Computed values

Crystal	Space group	Case	Theory	Remark	Result
Ti(C$_{6}$H$_{6}$)$_{2}$ on the Si-terminated (111) facet of TiSi$_{2}$ (C54 structure) after preadsorption of 7.7 CH$_{3}$ per nm²	-	1.82 nm² cell	rev-vdW-DF2	the surface itself rearranges	longest intra-adsorbate Ti-C bond length 2.26 Å; length of the C–C bond in the adsorbed state 1.43 Å
a-SiO$_{2}$ surface with an areal OH density of 4.1 × 10¹⁴ cm⁻²	-	reaction (O)2Si(SiCl3)Cl* + H2O → (O)2Si(SiCl3)(OH)* + HCl (co-reactant's ligand exchange; following O-H* + Si2Cl6 → O-Si(SiCl3)Cl2* + HCl and then O-H* + O-Si(SiCl3)Cl2* → (O)2Si(SiCl3)Cl* + HCl; the grafted Si is bonded to two O of the surface; SiCl3 = trichlorosilyl), 1.45 nm² cell	HSE06-D3(BJ)//r2SCAN+rVV10 with a CCSD(T) cluster correction	not checked against measurements; one patch of a glass that a learned potential made	ΔE$_{ads}$ of the pre-reaction complex (negative when bound) -0.50 eV; reaction energy with reactants and products at infinite separation -0.10 eV; pre-desorption reaction energy E$_{rxn}$ (vs. separated reactants) -0.47 eV; desorption energy of the gas-phase product 0.37 eV
amorphous In-Ga oxide (In:Ga = 1:5)	-	O atom (of a hydroxyl; neighbours Ga at 2.00 Å (which has 5 O), In at 2.22 Å (6 O), In at 2.32 Å (5 O); H at 0.991 Å; 0.99 Å from the defect) at interstitial H (charge +1; as a hydroxyl; nearest metals Ga at 2.5 Å, Ga at 2.6 Å, In at 2.8 Å, Ga at 2.8 Å and In at 2.9 Å), 1 eV broadening, energy scale calibrated to ZnO's measured peak	LAK with a full core hole on r2SCAN geometries	not checked against measurements; a learned potential made the glass	O K-edge absorption cross section at the 1st of 2 peaks 1.17 Mb; O K-edge absorption cross section at the 2nd of 2 peaks 1.30 Mb
diamond cubic Si	Fd-3m	Zn on Si's site next to interstitial Ni, charge 0, spin 1, about C3v symmetry, nucleus: Si with 4 Si at 2.34 to 2.37 Å and 1 Ni at 2.59 Å, 2.59 Å from the atom with the most spin, mean of 3 alike	r2SCAN on HSE06 geometries	the ground state is unsure	∫(ρ↑ − ρ↓) dV over the atom's Voronoi cell 0.000 electrons
GaP	-	Zn-O pair (Zn$_{\mathrm{Ga}}$–O$_{\mathrm{P}}$), charge 0, atom: O with 3 Ga at 2.01 Å, part of the defect	PBEsol ΔSCF on r2SCAN geometries	such values missed their lab check; one k-point can split like atoms by about 0.3 eV	O 1s core-level shift with respect to O_P in the +1 charge state -0.25 eV
Ir_1 on monolayer WS$_{2}$	-	-	r2SCAN+rVV10	this method missed its lab check on metal adatoms	adatom adsorption energy, E$_{ads}$ = E(slab+atom) − E(slab) − E(atom) -2.802 eV
clean Ti(0001) surface	-	O atom (in C3H7O; bonded to C, and to 3 Ti of the surface) of reacted iPrOH (split into C3H7O (on Ti) and H (on Ti)), coverage 0.84 per nm²	r2SCAN ΔSCF on r2SCAN+rVV10 geometries	its lab check passed, but had no case like this; other products may be lower	O 1s core-level binding energy relative to E$_{F}$ (calibrated against one experimental peak) 532.22 eV
substitutional Ta at the Σ5(210)[001] symmetric tilt grain boundary in fcc Cu	-	one Ta atom per 0.14 nm² of boundary, pulled along its normal at 0 K with the lateral lattice held, 30-site bicrystal 3.6 Å across at its narrowest with boundaries 12 Å apart	r2SCAN	-	mean lateral stress at the peak normal stress (tension positive) 17.0 GPa; in-plane shear stress on the boundary at peak normal stress 0.0 GPa
aqueous-phase Si–N bond breaking by HF in silicon nitride modeled by the Si(OH)$_{3}$-NH$_{2}$ cluster	-	1 further explicit water, etchant at 1 mol/L, associative path	ωB97M-V/C-PCM//B3LYP-D4	this method missed its lab check; another of the molecules may react from a side branch more easily; ωB97M-V's Si-N barriers are far below those from measured etch rates	activation free energy at 25 °C (largest rise from the reactants or any earlier minimum) 33.7 kJ/mol; log10 of the Eyring rate constant per bond (s⁻¹) at 25 °C and 1 M etchant 6.9
the reaction MoOF4* → MoOF3* + F* on Mo(110) precovered with 10.7 Si per nm²	-	1.12 nm² cell	harmonic transition-state theory on RPBE//rev-vdW-DF2	may be too fast, as any rise to the separated fragments isn't counted	log10 k$_{fwd}$ (s⁻¹) at 200 °C 10.4; log10 k$_{fwd}$ (s⁻¹) at 300 °C 10.7; log10 k$_{fwd}$ (s⁻¹) at 400 °C 10.9; log10 of the probability of reaction per surface impingement from the gas at 300 °C -3.4
CaMgSi$_{2}$O$_{6}$ with an amorphous structure	-	one He atom, at one cell's lowest site, centred 2.59 Å from the nearest atom of the undisturbed glass, closest contact He to Ca 2.60 Å	PBE0-D3(BJ) on r2SCAN+rVV10 geometries	not checked against measurements; a learned potential made the glass	E$_{sol}$ (vs. free gas, < 0 if bound) 0.05 eV
the reaction HCOOH* → HCOO* + H* on Ru(0001) precovered with 1.3 cod per nm²	-	1.59 nm² cell, cod: 1,5-cyclooctadiene	optB88-vdW//rev-vdW-DF2	the same calculation in rev-vdW-DF2 missed its lab check on clean surfaces' barriers; any barrier to entering the layer is left out	energy of the activated complex relative to the reactant in the gas phase -0.55 eV